H2 adsorbed on the β-Si3N4(0001) surface bearing 6.0 F and 6.0 NH groups per nm² (molecular adsorption, coverage 0.67 nm⁻²) was studied in r2SCAN+rVV10 (remark: not checked against measurements), where its adsorbate binding energy Eb (more negative = stronger binding) equals -0.07 eV.
clean monoclinic HfO2(-111) substrate after HfCl4 adsorption (molecular adsorption, coverage 0.76 nm⁻²) was studied in r2SCAN+rVV10 (remark: not checked against measurements; partly dissociated, with a bond stretched by over 18%), where its adsorbate binding energy Eb (more negative = stronger binding) equals -3.48 eV.
TiI4 adsorbate on a bare silicon (100) substrate, p(2×2) buckled-dimer surface (molecular adsorption, coverage 0.85 nm⁻²) was studied in rev-vdW-DF2//r2SCAN+rVV10 (remark: the same calculation in r2SCAN+rVV10 missed its lab check; at best metastable, as a reacted form is lower in r2SCAN+rVV10), where its adsorbate binding energy Eb (more negative = stronger binding) equals -2.25 eV.
Within rev-vdW-DF2, ZnEt2 adsorbed on TiN(111), with a full layer of O in the places of the next N (molecular adsorption, coverage 0.68 nm⁻²) (remark: not checked against measurements; an idealized termination) is found to have an adsorbate binding energy Eb (more negative = stronger binding) of -0.48 eV.
Within rev-vdW-DF2//r2SCAN+rVV10, NH3 on pristine cubic (bixbyite) In2O3(111) (molecular adsorption, coverage 0.56 nm⁻²) is found to have an adsorbate binding energy Eb (more negative = stronger binding) of -0.95 eV.
HfF4/a-SiO2 (2.1 OSiMe3 nm⁻², 2.1 OH nm⁻²) (molecular adsorption, coverage 0.69 nm⁻²) was studied in RPBE-D3//r2SCAN+rVV10 (remark: not checked against measurements; distant slab atoms move, so it may depend on the cell's size; one small patch, and a learned potential made the glass; the surface is metastable, as it has a lower form), where its adsorbate binding energy Eb (more negative = stronger binding) equals -0.82 eV.
Within vdW-DF2, butanal adsorbed on bare W(110) (molecular adsorption, coverage 0.88 nm⁻²) (remark: the same calculation in r2SCAN+rVV10 missed its lab check) is found to have an adsorbate binding energy Eb (more negative = stronger binding) of -1.61 eV.
Within RPBE//rev-vdW-DF2, AlH2(Me-amd) adsorbed on Ir(111) (Me-amd: N,N'-dimethylacetamidinate) (remark: the same calculation in rev-vdW-DF2 missed its lab check; a bond is so stretched that an adsorbate may be little more than its pieces) is found to have an adsorption energy ΔE_ads (exothermic negative) of -3.14 eV and a formation energy relative to Al(s), CH4(g), NH3(g) and H2(g) of 1.85 eV.
Within rev-vdW-DF2//r2SCAN+rVV10, CO on 4H-SiC(0001) terminated by one OH group per surface Si atom (molecular adsorption, coverage 1.02 nm⁻²) (remark: not checked against measurements; an idealized termination) is found to have an adsorbate binding energy Eb (more negative = stronger binding) of -0.12 eV.
SiH2Cl2 adsorbed on fluorinated β-Ga2O3(010), with 2.9 terminal F and 8.7 bridging F per nm² (coverage 0.73 per nm², intact) was studied in HSE06-D3//r2SCAN+rVV10 (remark: not checked against measurements; the surface is metastable, as it has a lower form; at best metastable, as a reacted form is lower in r2SCAN+rVV10), where its adsorbate binding energy Eb (more negative = stronger binding) equals -0.82 eV.
clean RuAl(110) with adsorbed N2 (molecular adsorption, coverage 1.00 nm⁻²) was studied in RPBE (remark: the same calculation in r2SCAN+rVV10 missed its lab check), where its adsorbate binding energy Eb (more negative = stronger binding) equals -0.55 eV.
ZnEt2 adsorbed on bare AlN(10-10) (molecular adsorption, coverage 0.59 nm⁻²) was studied in ωB97M-V//r2SCAN+rVV10 (remark: not checked against measurements; at best metastable, as a reacted form is lower in r2SCAN+rVV10), where its adsorbate binding energy Eb (more negative = stronger binding) equals -2.37 eV.
H2 adsorbed on Mo(110) precovered with 2.7 N(CH3)2 per nm² (1.12 nm² cell) was studied in RPBE//rev-vdW-DF2 (remark: the same calculation in rev-vdW-DF2 missed its lab check on clean surfaces; an adsorbed state may be short-lived), where its adsorption energy ΔE_ads (exothermic negative) equals -0.18 eV.
MeSH adsorbed on Ru(0001), with a quarter layer of O in hcp hollows (2×2) (molecular adsorption, coverage 0.99 nm⁻²) was studied in r2SCAN+rVV10 (remark: not checked against measurements), where its adsorbate binding energy Eb (more negative = stronger binding) equals -1.65 eV.
O3 on dimer-reconstructed diamond(100) (2×1) with a single H on each dimer atom (molecular adsorption, coverage 0.99 nm⁻²) was studied in rev-vdW-DF2//r2SCAN+rVV10 (remark: not checked against measurements; the gap nearly closes, so it's sensitive to the cell and method), where its adsorbate binding energy Eb (more negative = stronger binding) equals -0.41 eV.
adsorbed CH4 on a-Si2N2O with coverages of 1.7 nm⁻² NH2, 3.4 nm⁻² OH and 3.4 nm⁻² NH (molecular adsorption, coverage 0.85 nm⁻²) was studied in ωB97M-V//r2SCAN+rVV10 (remark: not checked against measurements; one small patch, and a learned potential made the glass; the surface is metastable, as it has a lower form), where its adsorbate binding energy Eb (more negative = stronger binding) equals -0.21 eV.
Within RPBE//rev-vdW-DF2, Cu(Me-amd) adsorbed on Al-terminated θ-CuAl2(001) (Me-amd: N,N'-dimethylacetamidinate) (remark: the same calculation in rev-vdW-DF2 missed its lab check; some starts fell apart, so it may be short-lived) is found to have an adsorption energy ΔE_ads (exothermic negative) of -3.41 eV and a formation energy relative to Cu(s), CH4(g), NH3(g) and H2(g) of 4.56 eV.
H2O adsorbed on Si-terminated Mo3Si(110) was studied in rev-vdW-DF2 (remark: this method missed its lab check), where its adsorption energy ΔE_ads (exothermic negative) equals -0.60 eV.
CH3CCH adsorbed on the mixed aluminum/nickel-terminated (110) face of NiAl already carrying 12.8 aluminum adatoms per square nanometer (supercell area of 0.94 nm²) was studied in RPBE//rev-vdW-DF2 (remark: the same calculation in rev-vdW-DF2 missed its lab check on clean surfaces), where its adsorption energy ΔE_ads (exothermic negative) equals -1.09 eV and its adsorption energy relative to that on the clean surface (positive = destabilized) equals 0.04 eV.
adsorbed N2 on bare amorphous InGaZnO4 (molecular adsorption, coverage 0.86 nm⁻²) was studied in r2SCAN+rVV10 (remark: not checked against measurements; one small patch, and a learned potential made the glass), where its adsorbate binding energy Eb (more negative = stronger binding) equals -0.38 eV.
atomic O adsorbed on Si0.5Ge0.5(100), with OH on each dimer's Si and H on its Ge, on alternate sides of the row (coverage 0.82 per nm²) was studied in HSE06-D3//r2SCAN+rVV10 (remark: not checked against measurements; one random arrangement of the alloy; a bond of the surface opens), where its adsorbate binding energy Eb (more negative = stronger binding) equals -6.49 eV and its adsorption energy relative to ½ O2 equals -3.77 eV.
Within rev-vdW-DF2//r2SCAN+rVV10, ZnEt2 adsorbed on hydroxylated monoclinic ZrO2(-111), with 4.5 bridging OH per nm² (molecular adsorption, coverage 0.75 nm⁻²) (remark: not checked against measurements; a bond of the surface opens) is found to have an adsorbate binding energy Eb (more negative = stronger binding) of -1.06 eV.
WCl6 on the Si-terminated tetragonal WSi2(112) surface at an initial W coverage of 18.5 atoms/nm² (supercell area of 1.24 nm²) was studied in RPBE//rev-vdW-DF2 (remark: the same calculation in rev-vdW-DF2 missed its lab check on clean surfaces; an adsorbed state may be short-lived; it may split as it lands; the layer is metastable), where its adsorption energy ΔE_ads (exothermic negative) equals -4.04 eV.
Within r2SCAN+rVV10, Mo(C6H6)2 adsorbed at the hydroxylated (001) surface of anatase TiO2, with a terminal OH density of 4.7 nm⁻² (molecular adsorption, coverage 0.78 nm⁻²) (remark: not checked against measurements; the gap nearly closes, so it's sensitive to the cell and method; the real surface's reconstruction is left out) is found to have an adsorbate binding energy Eb (more negative = stronger binding) of -1.26 eV.
Within r2SCAN+rVV10, octafluorocyclobutane adsorbed on bare Rh(111) (molecular adsorption, coverage 1.01 nm⁻²) (remark: this method missed its lab check) is found to have an adsorbate binding energy Eb (more negative = stronger binding) of -0.47 eV.
ZnEt2 adsorbed on bare wurtzite ZnO(10-10) (molecular adsorption, coverage 0.54 nm⁻²) was studied in rev-vdW-DF2//r2SCAN+rVV10 (remark: not checked against measurements; at best metastable, as a reacted form is lower in r2SCAN+rVV10), where its adsorbate binding energy Eb (more negative = stronger binding) equals -1.31 eV.
Within rev-vdW-DF2, AlCl3 adsorbed on an aluminum-terminated γ-TiAl(110) slab (remark: this method missed its lab check) is found to have an adsorption energy ΔE_ads (exothermic negative) of -2.00 eV and a formation energy w.r.t. Al(s) + HCl(g) + H2(g) of -5.01 eV.
TaCl5 on hydroxylated h-La2O3(0001) (10.0 OH/nm²) (molecular adsorption, coverage 0.83 nm⁻²) was studied in ωB97M-V//r2SCAN+rVV10 (remark: not checked against measurements; one of several forms of this termination; the surface is metastable, as it has a lower form; a bond of the surface opens), where its adsorbate binding energy Eb (more negative = stronger binding) equals -4.36 eV.
Within rev-vdW-DF2//r2SCAN+rVV10, MeCHO adsorbed on bare Cu2O(111) (molecular adsorption, coverage 0.81 nm⁻²) (remark: distant slab atoms move, so it may depend on the cell's size; the surface is metastable, as it has a lower form) is found to have an adsorbate binding energy Eb (more negative = stronger binding) of -1.08 eV.
Al-terminated Al3Ti(110) slab carrying adsorbed Al(CH3CH(CH3)O)Cl2 was studied in rev-vdW-DF2 (remark: this method missed its lab check), where its adsorption energy ΔE_ads (exothermic negative) equals -2.67 eV and its E_f [Al(s)/CH4(g)/H2O(g)/HCl(g)/H2(g) references] equals -3.37 eV.
Sr(C5Me5)2 adsorbed on hydroxylated α-Al2O3(0001), with 15.3 bridging OH per nm² (molecular adsorption, coverage 0.73 nm⁻²) was studied in HSE06-D3//r2SCAN+rVV10 (remark: not checked against measurements), where its adsorbate binding energy Eb (more negative = stronger binding) equals -1.26 eV.
Within HSE06-D3//r2SCAN+rVV10, SiH2 adsorbed on a free monolayer of MoS2 (coverage 0.72 per nm², intact) (remark: not checked against measurements) is found to have an adsorbate binding energy Eb (more negative = stronger binding) of -1.36 eV.